| Formula | Symmetry | Case | Method | Magnetic moment [Bohr magnetons per atom] |
|---|---|---|---|---|
| Cu2CoCrO4 | C2/m, No. 12 | +2.4% biaxial strain in the (001) plane | HISS | 0.00 |
| LaPdMnGe2 | I-4m2 | - | DFT (LDA) | 0.64 |